compound; space group; theory; vibrational Helmholtz free energy at 50 K [meV/atom]; vibrational Helmholtz free energy at 100 K [meV/atom]; vibrational Helmholtz free energy at 200 K [meV/atom]; vibrational Helmholtz free energy at 298 K [meV/atom]; vibrational Helmholtz free energy at 600 K [meV/atom]; vibrational Helmholtz free energy at 1000 K [meV/atom]
CrIr3; Pm-3m; r2SCAN meta-GGA; 31; 28; 10; -18; -149; -381
CaSb2Zn2; P-3m1; r²SCAN+rVV10; 22; 16; -10; -47; -205; -474
half-Heusler MgPtSb; F-43m; r2SCAN meta-GGA; 28; 23; 1; -32; -175; -425
tellurium trioxide; C2/m; r²SCAN+rVV10; 79; 77; 69; 55; -21; -177